DFT results

With DFT (PBEsol), we obtain for ordered Ba0.5Ca0.5Te [R3m, No. 160] a volume of 36.3 Å³/atom.
Calculations on AgCuAlGaTe4 [I-4, No. 82] with HSE06 hybrid DFT yield a volume of 29.2 Å³/atom.